Calculated properties

Compound & Symmetry & System & Method & Remark & Result & measured \\
\hline
trigonal Hf2N2S & P-3m1 & carbon replacing nitrogen (C_N), 25% C-doped & PBE & doubtful: the moment doesn't fit the electron count, so bands are partly filled on this k-mesh & total spin magnetic moment of the cell 0.578 μB; maximum atom-resolved spin moment 0.184 μB & - \\
La4S5O & Cm & - & MACE-MPA-0 (machine-learned potential) & - & formation energy from the elements -2.40 eV/atom & - \\
InP & - & (110) film, about 8 Å thick & HSE06 & - & electron affinity χ 3.71 eV & - \\
trigonal Ga4Te2SeS & P3m1 & - & PBE+D3(BJ) & - & lattice parameter a 3.899 Å; c 16.08 Å & - \\
monoclinic SnGeBi4Te8 & C2/m & - & LDA & doubtful: it includes the strain energy of another functional's geometry & formation energy from the elements -0.19 eV/atom & - \\
willemite-II Si3N4 & - & oxygen replacing nitrogen (O_N), 1 of 16 replaced & SevenNet-l3i5 (machine-learned potential) & - & substitution energy -0.60 eV & - \\
trigonal In2GaAs3 & P3m1 & (11-20) surface, 6.3 Å thin film & r2SCAN & - & ionization potential 5.16 eV & - \\
cubic SnS2 & Pa-3 & (110) surface, 4.5 Å thin film & PBE & - & average nearest-neighbor distance 2.317 Å; geometric slab thickness excluding atomic radii 4.045 Å; shortest interatomic distance 2.063 Å & - \\
CaF2 & - & (111)-oriented film, approx. thickness 9 Å, Br instead of the outermost F & r2SCAN & - & average nearest-neighbor distance 2.465 Å; thickness t measured between outermost atomic centres 9.883 Å; nearest-neighbor distance between a substituted site and the rest of the film 2.831 Å & - \\
monoclinic PtPdGeSi & Pm & neutral silicon monovacancy (V_Si) (next to 2 Pd and 4 Pt), 32-atom cell, μ_i = μ_i(pure element) & r2SCAN & doubtful: it includes the strain energy of another functional's geometry & formation enthalpy 0.80 eV & - \\
paraelectric SbSI & Pnma & - & r2SCAN+rVV10 & - & calculated widest gap in the density of states around E_F 1.879 eV; calculated HOMO-LUMO gap 1.879 eV & optical gap = 1.95 eV (paraelectric, 300 K, optical absorption edge) \\
rhombohedral LiOsO3 & R-3c & (11-20) surface, 5.1 Å thin film & PBE & - & calculated band gap E_g 0.00 eV & - \\
tetragonal HfTiN2 & P4/mmm & (110) surface, 4.4 Å thin film & PBEsol & - & vacuum work function 2.69 eV & - \\
trigonal Rb3As5O9 & P31m & neutral oxygen monovacancy (V_O) (2-fold site), 34 atoms per supercell & PBEsol & - & mean outward relaxation of the nearest neighbours around the defect -0.308 Å; maximum change in position of a host atom 0.313 Å & - \\
cubic Li2ZnGe & F-43m & (110) surface, 6.5 Å thin film & PBEsol & - & average nearest-neighbor distance 2.570 Å; geometric slab thickness excluding atomic radii 5.285 Å; shortest interatomic distance 2.483 Å & - \\
Zn4TeSeO2 & P-42m & - & PBE & - & crystal density 5.616 g/cm³; average nearest-neighbor distance 2.210 Å; lattice parameter a 5.367 Å; c 5.134 Å; average distance d_avg from Se to the 4 nearest atoms 2.470 Å; average distance d_avg from O to the 4 nearest atoms 2.109 Å & - \\